compound, space group, case, method, remark, result
AuCuO, Cmme, -, PBE, doubtful, E_f -0.13 eV per atom
Mo2W2S5Se3, -, "two-dimensional crystal, uniaxial strain ε_yy = +2.4%, y in-plane and ⊥ shortest lattice vector", GFN1-xTB (tight binding), -, hole effective mass (harmonic mean over directions) 1.326 m0; strain-induced change in total energy 4.849 meV per atom; uniaxial stress as force per unit width (positive for tension) 2.045 N/m
InNi3, I4/mmm, on the lattice of TaNi3, PBEsol, -, average DOS within approximately ±0.2 eV of the Fermi level 1.083 states/eV per atom; ⟨v_F⟩ 2.659 10⁵ m/s; maximum local spin moment 0.000 Bohr magnetons; orientationally averaged unscreened plasma frequency 4.861 eV; basal-plane Drude plasma energy ħω_p 4.708 eV; Drude ħω_p (c-axis component) 5.154 eV
hexagonal GaSc2PAs2, P-6m2, -, PBEsol, -, E_f -0.50 eV per atom